Computed values

When neutral B_P (site 4 of 4) in B₃P₂Sb (P3m1, trigonal) (48 atoms per supercell, pure elements as reference) is calculated with OFR2 (remark: doubtful: it includes the strain energy of another functional's geometry), the defect formation enthalpy ΔH_f is 2.55 eV.
We ran r²SCAN on neutral V_C in Si₃C (P-3m1, trigonal) (Si-rich environment, 32 atoms per supercell) and found that its defect formation enthalpy ΔH_f is 0.67 eV.
We ran r²SCAN on neutral V_Au (site 1 of 3) in Cu₆Au₅Ni (Cmmm, orthorhombic) (36 atoms per supercell, pure elements as reference) and found that its defect formation enthalpy ΔH_f is 1.00 eV.
When neutral Hᵢ in Au₃Pt (C2/m, monoclinic) (Pt-rich environment, 32 atoms per supercell) is calculated with rMS-RPBEl (remark: doubtful: it includes the strain energy of another functional's geometry), the defect formation enthalpy ΔH_f is 0.66 eV.
When a neutral K vacancy in KCuH2 (C2/m) (32-atom cell, from the pure elements) is calculated with HSE06 (remark: doubtful: it includes the strain energy of another functional's geometry), the defect formation enthalpy ΔH_f is 2.17 eV.
We ran rVV10 on neutral V_Ge in SnGeSe₃ (P2₁/c, monoclinic) (40 atoms per supercell, pure elements as reference) and found that its defect formation enthalpy ΔH_f is 2.23 eV.
When neutral Fe_Ga in GaFeMn₂C (P4/mmm, tetragonal) (30 atoms per supercell, pure elements as reference) is calculated with MACE-MPA-0 (machine-learned potential), the defect formation enthalpy ΔH_f is 1.12 eV.
We ran r2SCAN+D3(BJ)-ATM on neutral Pd_Ga in GaPd₆Zr (P4/mmm, tetragonal) (32 atoms per supercell, pure elements as reference) and found that its defect formation enthalpy ΔH_f is 2.16 eV.
We ran GGA-PBEsol on neutral V_O (site 4 of 4) in TiHfO₄ (P2₁, monoclinic) (24 atoms per supercell, pure elements as reference) and found that its defect formation enthalpy ΔH_f is 5.30 eV.
When a neutral C vacancy (next to 1 Mo and 3 Si) in W2MoSiC4 (P3m1) (32-atom cell, from the pure elements) is calculated with GGA-PBEsol, the defect formation enthalpy ΔH_f is 1.61 eV.
When neutral V_C (site 1 of 2) in Ta₅HfC₆ (C2/m, monoclinic) (36 atoms per supercell, pure elements as reference) is calculated with r2SCAN+SOC (remark: doubtful: it includes the strain energy of another functional's geometry), the defect formation enthalpy ΔH_f is 0.85 eV.
We ran HSE06 on neutral V_Y in Sc₄Y (I4/mmm, tetragonal) (Y-rich environment, 25 atoms per supercell) (remark: doubtful: it includes the strain energy of another functional's geometry) and found that its defect formation enthalpy ΔH_f is 1.40 eV.
When a neutral Ta vacancy in Ti3TaC2N2 (R-3m) (32-atom cell, from the pure elements) is calculated with r²SCAN, the defect formation enthalpy ΔH_f is 5.43 eV.
We ran LDA on a neutral Se-on-S antisite (site 1 of 3) in Pb2Sn2S3Se (P4mm) (32-atom cell, from the pure elements) and found that its defect formation enthalpy ΔH_f is 0.13 eV.
When neutral Zr_Hf (site 2 of 2) in Zr₂Hf₃S₈Te₂ (P-3m1, trigonal) (45 atoms per supercell, pure elements as reference) is calculated with optB88-vdW (remark: doubtful: it includes the strain energy of another functional's geometry), the defect formation enthalpy ΔH_f is 0.17 eV.
We ran MACE-MPA-0 (machine-learned potential) on a neutral Tl interstitial in Li2ThTl2S4 (C2/m) (36-atom cell, from the pure elements) and found that its defect formation enthalpy ΔH_f is 0.76 eV.
When a neutral C interstitial in Zr8C3N2 (C2/m) (26-atom cell, from the pure elements) is calculated with GAM (remark: doubtful: it includes the strain energy of another functional's geometry), the defect formation enthalpy ΔH_f is -0.68 eV.
We ran r2SCAN+SOC on neutral Au_Al in Al₃CuAu₂Hf₃ (P31m, trigonal) (27 atoms per supercell, pure elements as reference) (remark: doubtful: it includes the strain energy of another functional's geometry) and found that its defect formation enthalpy ΔH_f is -0.19 eV.
We ran r2SCAN+SOC on neutral V_Ca (next to 12 Al, 1 Ca and 3 La) in Al₈LaCa₃ (R3m, rhombohedral) (48 atoms per supercell, pure elements as reference) and found that its defect formation enthalpy ΔH_f is 1.88 eV.
When neutral Geᵢ in BaGeAs₂O₈ (C2/m, monoclinic) (36 atoms per supercell, pure elements as reference) is calculated with r2SCAN+D3(BJ) (remark: doubtful: it includes the strain energy of another functional's geometry), the defect formation enthalpy ΔH_f is 1.34 eV.
We ran GGA-PBEsol on neutral V_Rh in Cu₂RhSc (P4/mmm, tetragonal) (32 atoms per supercell, pure elements as reference) and found that its defect formation enthalpy ΔH_f is 2.42 eV.
When neutral V_Pt in ZnPtSr (P4/nmm, tetragonal) (24 atoms per supercell, pure elements as reference) is calculated with r²SCAN, the defect formation enthalpy ΔH_f is 2.46 eV.
We ran r2SCAN+D3(BJ) on neutral V_Zr in ZrHfS₄ (C2/c, monoclinic) (36 atoms per supercell, pure elements as reference) and found that its defect formation enthalpy ΔH_f is 9.24 eV.
We ran PET-OMAD-S (machine-learned potential) on neutral V_Hf in Zr₂Hf₆N (Fm-3m, cubic) (36 atoms per supercell, pure elements as reference) and found that its defect formation enthalpy ΔH_f is 2.59 eV.
We ran LDA on a neutral Ge-on-Ti antisite in Ti4Ir7Ge6 (Im-3m) (34-atom cell, from the pure elements) (remark: doubtful: it includes the strain energy of another functional's geometry) and found that its defect formation enthalpy ΔH_f is 2.73 eV.
We ran HSE06 on a neutral Ge-on-Si antisite (site 1 of 2) in Sn3Ge3Si (Cm) (42-atom cell, from the pure elements) (remark: doubtful: it includes the strain energy of another functional's geometry) and found that its defect formation enthalpy ΔH_f is -0.22 eV.
We ran SCAN on neutral Oᵢ in TlNaSbCl₆ (P312, trigonal) (27 atoms per supercell, pure elements as reference) (remark: doubtful: it includes the strain energy of another functional's geometry) and found that its defect formation enthalpy ΔH_f is -0.11 eV.
When neutral V_Pd (site 3 of 5) in SnPd₁₄Zr (P4/mmm, tetragonal) (32 atoms per supercell, pure elements as reference) is calculated with SevenNet-l3i5 (machine-learned potential), the defect formation enthalpy ΔH_f is 1.36 eV.
We ran HSE06 on neutral V_La (next to 4 La and 12 Rh) in Rh₈La₃Sr (R3m, rhombohedral) (36 atoms per supercell, pure elements as reference) (remark: doubtful: it includes the strain energy of another functional's geometry) and found that its defect formation enthalpy ΔH_f is 2.80 eV.
When a neutral Ar interstitial in La2TiIr4P3 (P-4m2) (30-atom cell, from the pure elements) is calculated with GGA-PBEsol, the defect formation enthalpy ΔH_f is 8.69 eV.
We ran LDA on neutral P_Ni in NiNb₄P (P4/mcc, tetragonal) (24 atoms per supercell, pure elements as reference) (remark: doubtful: it includes the strain energy of another functional's geometry) and found that its defect formation enthalpy ΔH_f is -2.30 eV.
We ran rMS-RPBEl on neutral Se_Te in Hg₄Se₃Te (Pmn2₁, orthorhombic) (32 atoms per supercell, pure elements as reference) (remark: doubtful: it includes the strain energy of another functional's geometry) and found that its defect formation enthalpy ΔH_f is 0.07 eV.